DFT results

At the HSE06 on r²SCAN geometries level, an O atom (bonded to 2 In and 2 Zn at 1.92 to 2.23 Å) in a-InGaZnO4 at a low density of 5.24 g/cm³ (defect-free, quenched sample 3) (remark: such values missed their lab check; a learned potential made the glass) shows a quadrupole coupling C_Q of ¹⁷O of 2.14 MHz.